Within r2SCAN+D3(BJ), V_Te⁰ (site 3 of 3) in ordered GaTe0.375Se0.5S0.125 (Pm, monoclinic) (simulation box of 32 atoms) is found to have an average outward displacement of the defect's nearest neighbors of -0.134 Å and a maximum host-atom displacement of 0.522 Å.

Nb_Ti (site 3 of 3) in CrTi3TaC5 (R3m, rhombohedral) (sublattice concentration 1/12) was studied in r2SCAN, where its energy of substitution equals 0.36 eV.

the cubic aluminium arsenide (110) surface (12.1 Å thick film) was studied in PBE0@PBE, where its computed energy gap equals 2.33 eV. Measurements on bulk AlAs (F-43m) find a band gap of 2.15 eV (300 K).

Within HSE06, Bi_As (site 1 of 2) in RuAsSe (P2_1, monoclinic) (sublattice concentration 1/12) (remark: doubtful: it includes the strain energy of another functional's geometry) is found to have an energy of substitution of 1.53 eV.